Simulation summary

1. Sc3Mg13 in Amm2: r2SCAN volume 22.9 Å³ per atom